Calculated properties

We ran LAK on r2SCAN geometries on an O atom (bonded to 1 In, 1 Ga and 1 Zn; 2.75 Å from the defect) at an O vacancy holding two H (charge 0; as two H on metals; the missing O was bonded to 3 In and 1 Zn; nearest metals Zn at 1.9 Å, In at 2.2 Å, In at 2.2 Å, In at 2.3 Å and Zn at 3.0 Å) in glassy InGaZnO4 (remark: such values missed their lab check; a learned potential made the glass; the sign means little, as η is near 1) and found that its ¹⁷O QCC (C_Q) is 3.70 MHz.

We ran LAK on r2SCAN geometries on an O atom (bonded to 3 In; 3.28 Å from the defect) at an O vacancy (charge 0; the missing O was bonded to 3 In; nearest metals In at 1.8 Å, In at 1.8 Å, In at 2.5 Å, In at 3.4 Å and In at 3.7 Å) in glassy In2O3 (remark: such values missed their lab check; a learned potential made the glass) and found that its ¹⁷O QCC (C_Q) is 3.96 MHz.